amorphous SiO2 with 4.1 OH groups/nm², O atom (bonded to O and Si of the surface) of adsorbed atomic O, areal coverage of 0.69 per square nanometer by r²SCAN on r²SCAN+rVV10 geometries (remark: one small patch, and a learned potential made the glass; the surface is metastable, as it has a lower form; a bond of the surface opens) => Bader charge of O (ground state) -0.81 e
clean amorphous InGaZnO4 surface, O atom (bonded to H and C, and to Ga of the surface; donating an H bond to O) of intact adsorbed hexafluoroacetylacetone (enol), areal coverage of 0.86 per square nanometer by r²SCAN on r²SCAN+rVV10 geometries (remark: one small patch, and a learned potential made the glass; at best metastable, as a reacted form is lower; a bond of the surface opens) => Bader charge of O (ground state) -1.18 e, Bader charge of O (with the core hole, counting its charge) -0.71 e, adsorbate's gain of Bader electrons with the core hole (which overstates the charge transfer) 0.29
pristine monoclinic HfO2(-111), surface O atom (bonded to 2 Hf, and to C of the adsorbate; level with the adsorbate-free surface's top heavy atom) beside intact adsorbed CO2, areal coverage of 0.76 per square nanometer by r²SCAN on r²SCAN+rVV10 geometries => Bader charge of O (ground state) -1.26 e, Bader charge of O (with the core hole, counting its charge) -0.74 e
amorphous Al2O3 with 7.2 OH groups/nm², surface O atom (bonded to H and 2 Al; donating an H bond to O; 3.0 Å below the adsorbate-free surface's top heavy atom) beside reacted F2 (split into 2 × F (on Al)), areal coverage of 0.90 per square nanometer by r²SCAN on r²SCAN+rVV10 geometries (remark: one small patch, and a learned potential made the glass; the surface is metastable, as it has a lower form; other products may be lower) => Bader charge of O (ground state) -1.54 e, Bader charge of O (with the core hole, counting its charge) -0.93 e
Mo(110) surface with a 1/2 ML (2×1) oxygen overlayer in threefold sites, O atom (in Cl3MoO; bonded to Mo) of reacted MoOCl4 (split into Cl3MoO (on Mo and O) and Cl (on Mo)), areal coverage of 0.89 per square nanometer by r²SCAN on r²SCAN+rVV10 geometries (remark: other products may be lower) => Bader charge of O (ground state) -0.71 e, Bader charge of O (with the core hole, counting its charge) -0.53 e, adsorbate's gain of Bader electrons with the core hole (which overstates the charge transfer) 0.91
pristine monoclinic ZrO2(-111), surface O atom (bonded to 2 Zr, and to Si of the adsorbate; 0.2 Å above the adsorbate-free surface's top heavy atom) beside reacted SiMe3(NHSiMe3) (split into C3H9Si (on O) and C3H10NSi (on Zr)), areal coverage of 0.75 per square nanometer by r²SCAN on r²SCAN+rVV10 geometries (remark: other products may be lower) => Bader charge of O (ground state) -1.51 e, Bader charge of O (with the core hole, counting its charge) -0.90 e
gallium phosphide GaP, oxygen at the phosphorus position, charge -1, atom: O with 3 Ga at 1.93 to 2.07 Å, part of the defect by DFT-r2SCAN => Bader charge of O (ground state) -1.18 e
hafnium zirconium oxide HfZrO4 in Pc, interstitial oxygen adjacent to tungsten at the hafnium position, polar orthorhombic phase, Hf and Zr in alternate (001) planes, charge 0, on the O site with 2 Hf at 2.04 to 2.13 Å and 1 Zr at 2.17 Å, atom: O with 1 W at 1.84 Å, 1 O at 2.29 Å and 2 Zr at 2.39 to 2.40 Å, part of the defect by DFT-r2SCAN => Bader charge of O (ground state) -1.11 e